HfWTi2O8 [Pmm2, No. 25], +1.5% equibiaxial strain in (001)
functional: LDA+U
DOS near E_F (about ±0.4 eV): 0.140 states/eV per atom

Co2Ni2SnSi7 [Fmm2, No. 42], constrained to the Co2Ni2Si7Ge lattice
functional: GGA-PBE
DOS near E_F (about ±0.4 eV): 0.207 states/eV per atom